[optB86b-vdW] tetragonal FeAgO₄ in No. 82: DOS within ~0.2 eV of E_F = 0.558 states/eV per atom, spin polarization near the Fermi level = 77.10 %, largest atomic spin magnetic moment = 0.696 μB
[optB88-vdW] HfIn2Tl in I-4m2: DOS within ~0.2 eV of E_F = 0.415 states/eV per atom, Fermi velocity averaged over the Fermi surface = 6.467 10⁵ m/s
[DFT-LDA] CoPt4 in I4/m: DOS within ~0.2 eV of E_F = 1.459 states/eV per atom, spin polarization near the Fermi level = -17.94 %, largest atomic spin magnetic moment = 1.896 μB
[optB88-vdW] monoclinic Ag₂Cu₃Al₂ in No. 12, -3% uniaxial strain along [001]: DOS within ~0.2 eV of E_F = 0.263 states/eV per atom
[HSEsol+SOC] A15 Ti₃Pt, +2% biaxial strain in the (111) plane: DOS within ~0.2 eV of E_F = 0.776 states/eV per atom, strain energy = 7.083 meV atom⁻¹, direction-averaged in-plane stress σ_ip (positive for tension) = 3.878 GPa
[DFT-LDA] monoclinic TaAu₅ in No. 12: DOS within ~0.2 eV of E_F = 0.397 states/eV per atom
[r²SCAN+rVV10] cubic Y₃AlN in No. 221, -0.8% biaxial strain in the (111) plane: DOS within ~0.2 eV of E_F = 0.388 states/eV per atom, strain energy = 1.858 meV atom⁻¹, direction-averaged in-plane stress σ_ip (positive for tension) = -1.751 GPa
[HSE06 hybrid DFT] Au2PtIn in I4/mmm: DOS within ~0.2 eV of E_F = 0.305 states/eV per atom, Fermi velocity averaged over the Fermi surface = 11.67 10⁵ m/s